PBEsol on HSE06 geometries predicts that Ir on Ti's site in rutile TiO2 (P42/mnm) (charge +1, spin 1, about D2h symmetry, nucleus: Ir with 6 O at 1.91 to 1.97 Å, part of the defect and with the most spin) (remark: transition-metal guests' couplings missed their lab check; the orbital term is left out, and may be large; the isotropic part lacks core polarization) has an anisotropic ¹⁹³Ir hyperfine constant b (A∥ = a + 2b) of 8.90 MHz.

HSE predicts that Ir on In's site in bixbyite In2O3 (Ia-3) (charge +1, spin 1/2, on the In site with 6 O at a mean 2.18 Å, about Ci symmetry, nucleus: Ir with 6 O at 2.00 to 2.06 Å, part of the defect and with the most spin) (remark: transition-metal guests' couplings missed their lab check; the orbital term is left out, and may be large; the isotropic part lacks core polarization; in a test radical the isotropic part was over 25% off the all-electron value) has an anisotropic ¹⁹³Ir hyperfine constant b (A∥ = a + 2b) of -23.7 MHz.